Simulation summary

* In3 O6 V1 (space group No. 148), start: r²SCAN+U: spin-polarised G0W0 from r2SCAN+U (with r2SCAN+U's spin-orbit coupling added) margin from the conduction edge up to the lowest empty d level by G0W0 from r2SCAN+U with spin-orbit coupling 1.34 eV